Simulation summary

r2SCAN+rVV10 run on copper cadmium germanium sulfide (Cu2CdGeS4) (space group #7) finished: incompressibility = 79 GPa
DFT-r2SCAN run on La8Hf15Ir16Pt (space group #115) finished: incompressibility = 138 GPa